Simulation summary

Task: estimate the PBEsol+U result for PZT 50/50 (Pb2ZrTiO6) (No. 25).
Answer: computed band gap 2.31 eV

Task: estimate the MACE-MPA-0 (machine-learned potential) result for In2ZnSiO6 (No. 87).
Answer: lowest optical phonon at the zone centre (negative if imaginary) -263.3 cm⁻¹

Task: estimate the DFT-PBEsol result for RhPtCd4 (I4/mmm).
Answer: density 10.03 g/cm³, mean distance to the nearest neighbour 2.723 Å, lattice constant a 6.469 Å, lattice constant c 5.912 Å and mean distance from the Pt site to its 10 nearest neighbours 2.770 Å

Q: What does SevenNet-0 (machine-learned potential) give for NiAgCu2 (P2) (+4.5% biaxial strain in the (001) plane, other dimensions held)?
A: The energy relative to the unstrained cell is 40.37 meV/atom and the mean in-plane stress, positive in tension is 9.567 GPa.

Task: estimate the revPBE result for VNbCrN3 (No. 174).
Answer: net magnetic moment 0.23 μB/atom

Q: What does DFT-PBEsol give for spinel copper thiochromite (at 5 GPa)?
A: The density of states within about 0.4 eV of the Fermi level is 0.401 states/eV per atom, the spin polarisation near the Fermi level is 79.00 % and the largest spin moment on one atom is 2.478 μB.

Task: estimate the DFT (r2SCAN) result for Nb2Ti4CN (No. 164).
Answer: volume 14.1 Å³/atom

Task: estimate the DFT-PBE result for Ir2LiNaO4 (No. 10) (-1.2% isotropic strain within the (010) plane).
Answer: computed band gap 1.33 eV